First-principles data

CoSi₂(111) without adsorbates, its outer trilayer consisting of one Co plane between two Si planes, surface Co atom (bonded to 7 Si, and to Si of the adsorbate; 0.4 Å below the adsorbate-free surface's top heavy atom) beside intact adsorbed SiH2(NMe2)2, 0.91 nm⁻² coverage
functional: r²SCAN+rVV10
remark: partly dissociated, with a bond stretched by over 18%
shortest bond length Co-Si: 2.28 Å
longest bond length Co-Si: 2.43 Å
bond length Co-Si (to the adsorbate): 2.36 Å

amorphous indium zinc oxide with an atomic In:Zn ratio of 5:1, O atom (bonded to 2 In and 2 Zn; 3.81 Å from the defect) at interstitial H (charge -1; as H on metal; nearest metals In at 1.9 Å, In at 1.9 Å, Zn at 2.8 Å, Zn at 2.9 Å and In at 3.1 Å)
functional: LAK on r²SCAN geometries
remark: such values missed their lab check; a learned potential made the glass; usually not the lowest form at this charge; includes a lasting rearrangement of the glass
quadrupole coupling C_Q of ¹⁷O: -2.27 MHz

O vacancy close to the Si(001)/Si₄O₅N₂ interface, 0.3 Å into the amorphous Si4O5N2 from interface 1, total charge +1, reaction: Si-H-Si → Si-Si + H on a nearby anion
functional: r2SCAN
remark: one path at one site in one model; an end point may not be fully relaxed; more than one step, with one saddle converged; the path dips below its start; the products have a lower arrangement; only H's modes are counted; not checked against measurements
zero-point correction to the forward barrier (with hydrogen): -0.080 eV
zero-point correction to the forward barrier (with deuterium): -0.057 eV
zero-point correction to the reverse barrier (with hydrogen): -0.182 eV
zero-point correction to the reverse barrier (with deuterium): -0.129 eV
zero-point correction to the reaction energy (with hydrogen): 0.102 eV
zero-point correction to the reaction energy (with deuterium): 0.072 eV

low-density non-crystalline InGaZnO₄ (mass density 5.53 g/cm³), O atom (neighbours Ga at 1.85 Å (which has 4 O), In at 2.07 Å (4 O), In at 2.16 Å (5 O); 2.84 Å from the defect) at an O vacancy (charge +2; the missing O was bonded to 1 In, 1 Ga and 1 Zn; nearest metals Ga at 1.8 Å, Zn at 1.8 Å, In at 2.2 Å, Zn at 2.8 Å and Zn at 3.3 Å)
functional: HSE06 on r²SCAN geometries
remark: such values missed their lab check; a learned potential made the glass; the sign means little, as η is near 1
quadrupole coupling C_Q of ¹⁷O: -6.27 MHz
field-gradient asymmetry η: 0.98

the reaction CCHCHCO* + O* → CCCHCO* + OH* on Mo(110)
functional: harmonic transition-state theory on RPBE//rev-vdW-DF2
log10 of the forward rate constant in s⁻¹ (200 °C, per site at unit coverages): -8.3
log10 of the forward rate constant in s⁻¹ (300 °C, per site at unit coverages): -4.6
log10 of the forward rate constant in s⁻¹ (400 °C, per site at unit coverages): -1.9
log10 of the backward rate constant in s⁻¹ (300 °C, per site at unit coverages): 5.2

β-molybdenum monoboride (Cmcm), r2SCAN-relaxed structure, c < a < b
functional: PBEsol
mean Fermi velocity: 6.65 ×10⁵ m/s

pristine Cu(111), reaction Hf(NMe2)4 → Hf(NMe2)3* + NMe2* (Hf(NMe2)4 = tetrakis(dimethylamido)hafnium) at a full inhibitor layer of CF3COOH (bound by CF3COOH → C2O2F3* + ½ H2; 6.1 per nm²), lateral cell area 1.48 nm², under 10 Pa of gas
functional: transition-state theory on optB88-vdW//r²SCAN+rVV10
remark: not checked against measurements; a lower path may exist; from a constrained structure, not a true saddle; the adsorbed precursor is ionized, so this holds only at about one per cell; the final products' energy is unknown; the inhibitors move aside, over an unknown barrier; with estimated vibrations
log10 of the net rate per site in s⁻¹, ignoring competing reactions (150 °C): -49.3
log10 of the net rate per site in s⁻¹, ignoring competing reactions (250 °C): -40.8
log10 of the net rate per site in s⁻¹, ignoring competing reactions (350 °C): -35.1

aqueous cleavage of the Si-Ge bond of Si(OSiH3)3-GeH3 (a cluster model of SiGe under its native oxide) by F⁻, 3 additional explicit water molecules, 1 M etchant, associative mechanism
functional: PBE0-D3(BJ)/SMD//B3LYP-D4
remark: this method missed its lab check; the change with temperature is unreliable; rough, as its top isn't a saddle; ωB97M-V's barriers for Ge and SiGe are far above those from measured etch rates
log10 of the Eyring rate per bond in s⁻¹ (80 °C, 1 mol/L of etchant): 3.2

gas-phase dissociative electron attachment e⁻ + Pd(PMe3) → Pd⁻ + PMe3
functional: PBE0-D3(BJ)//ωB97X-D3(BJ)
remark: not checked against measurements
thermochemical threshold energy at 0 K: 1.53 eV

a free-standing (100) film of 6 cation layers cut from monoclinic (P21/c) HfO2, with 1 × (O added as a peroxide) on each face per 27 Å² cell
functional: HSE06 on r²SCAN+rVV10 geometries
remark: not checked against measurements; the k-mesh can miss a band edge
ionisation energy (face with the higher vacuum level): 8.60 eV
ionisation energy (face with the lower vacuum level): 7.64 eV
electron affinity (face with the higher vacuum level): 4.15 eV
electron affinity (face with the lower vacuum level): 3.19 eV
calculated band gap (counting any surface states): 4.45 eV

a-InGaZnO (In:Ga:Zn = 2:1:2), Zn atom (bonded to 4 O; 3.04 Å from the defect) at interstitial H (charge +1; as a hydroxyl; nearest metals In at 2.6 Å, In at 2.7 Å, Zn at 2.7 Å, Zn at 2.8 Å and Zn at 3.0 Å)
functional: r2SCAN
remark: not checked against measurements; a learned potential made the glass; without the cell's charged background, about 0.2 eV higher per unit of positive charge; with the core hole its sign may differ
initial-state Zn 1s binding-energy shift (relative to its element's mean in the defect-free film): 0.14 eV
initial-state Zn 1s binding-energy shift (relative to the same atom without the defect): 0.04 eV

OH/H-terminated Si₀.₅Ge₀.₅(100) (OH on Si and H on Ge of each dimer, alternating sides along the row), surface Si atom (bonded to 2 Ge, and to 2 O of the adsorbate; 4.3 Å below the adsorbate-free surface's top heavy atom) beside reacted O3 (split into 3 × O (on Si)), 0.82 nm⁻² coverage
functional: HSE06 ΔSCF on r²SCAN+rVV10 geometries
remark: one random arrangement of the alloy; other products may be lower
core-level Si 2p3/2 binding energy (from the vacuum level of the adsorbate-free surface, calibrated to one measured line): 105.06 eV
core-level Si 2p3/2 binding-energy shift (relative to the substrate's own line): 1.33 eV